First-principles data

Formula	Symmetry	System	Theory	Remark	Result
wurtzite GaN with 8.33% In on the cation sublattice	-	(0001) film, +3% biaxial strain, one Ga$_{44}$In$_{4}$N$_{48}$ SQS	r2SCAN+rVV10	not checked against measurements	a 3.303 angstrom; unit-cell dimension along the c axis 5.136 angstrom
Hf2Al3	Fdd2	r2SCAN structure, axes c < a < b	DFT-PBEsol	-	ballistic conductance per unit area across the (111) plane 0.448 ×10¹⁵ S/m²
reaction Ru(MeCp)2(g) + 5/2 (CH3)3CNH2(g) → Ru(s) + 39/4 C2H4(g) + 5/2 HCN(g)	-	-	CCSD(T) with measured sublimation enthalpies	-	reaction enthalpy at 298 K 10.26 eV
gaseous Ir(acac)2⁻	-	singlet, anion of: bis(acetylacetonato)iridium	ωB97X-D3(BJ)	-	ZPE 6.171 eV